Simulation summary

Si-C bond-breaking step in wet etching of low-k SiCOH (modeled by the SiF3-CH3 cluster) by aqueous OH⁻, with 4 extra explicit water molecules and 1 M etchant, via an associative route; PBE0-D3(BJ)/SMD//B3LYP-D4 (remark: this method missed its lab check; the change with temperature is unreliable); log₁₀(k_TST/s⁻¹) per bond (80 °C, [etchant] = 1 M): -7.1
pristine Cu(111), reaction MoO2Cl2 → MoO2Cl* + Cl* at a full inhibitor layer of acetic acid (bound by AcOH → C2H3O2* + ½ H2; 6.7 per nm²), 1.48 nm² of surface per supercell; r2SCAN+rVV10 (remark: not checked against measurements; the inhibitors move aside, over an unknown barrier); ΔE_rxn (separated reactants → adsorbed products): -1.02 eV
amorphous Si3N4 with 4.3 NH2 and 4.3 NH per 100 Å² of surface, reaction [C5H7O2]* + Ru(C6H6)(chd) → [C5H7O2]Ru(C6H6)* + chd (Ru(C6H6)(chd) = (benzene)(1,3-cyclohexadiene)ruthenium) at a full inhibitor layer of acetylacetone (enol) (bound by Hacac + NH2* → C5H7O2* + NH3; 3.4 per nm²), less one molecule per cell,, in-plane cell area 1.16 nm², pressure of the gas 10 Pa; transition-state theory on r2SCAN+rVV10 (remark: not checked against measurements; from a constrained structure, not a true saddle; its edge-sharing tetrahedra may be unusually reactive; one patch of a glass that a learned potential made; the slab has a lower form; the true top may be higher; with estimated vibrations); log10 of the net rate per site in s⁻¹ at 150 °C, ignoring competing reactions: -25.3; log10 of the net rate per site in s⁻¹ at 250 °C, ignoring competing reactions: -20.6; log10 of the net rate per site in s⁻¹ at 350 °C, ignoring competing reactions: -17.4
Si(111):H (1 H per topmost Si), ordered monolayer of the alkene C13H26 (Si-H* + R-CH=CH2 → Si-CH2CH2R*, R = undecyl), Γ = 3.13 molecules nm⁻², 2/cell; optB88-vdW on rev-vdW-DF2 geometries (remark: not checked against measurements); ΔE_rxn per molecule (vs uncoated surface + gas, negative if favourable): -2.58 eV
gas-phase dissociation IrCp(CO)(PF3)⁺ → Ir(CO)(PF3) + Cp⁺; ωB97M-V//ωB97X-D3(BJ) (remark: not checked against measurements); D(0 K): 5.21 eV
amorphous InGaZnO4 film surface with an areal OH density of 6.9/nm², reaction SiMe3(NMe2) → SiMe3* + NMe2* (SiMe3(NMe2) = (dimethylamino)trimethylsilane), in-plane cell area 1.16 nm², pressure of the gas 10 Pa; transition-state theory on HSE06-D3(BJ)//r2SCAN+rVV10 (remark: r2SCAN+rVV10 missed its lab check on sticking probabilities; a lower path may exist; one patch of a glass that a learned potential made; the slab has a lower form; with estimated vibrations); log10(k/s⁻¹) from the adsorbed state at 250 °C: 1.9
gaseous Sb(NMe2), name: (dimethylamido)antimony; PBE0-D3(BJ)//ωB97X-D3(BJ) (remark: not checked against measurements); anion VDE: 1.03 eV
gas-phase dissociation RuMe2⁻ → RuMe + CH3⁻; ωB97M-V//ωB97X-D3(BJ) (remark: not checked against measurements; a ground state's spin is unsure); D(0 K): 3.29 eV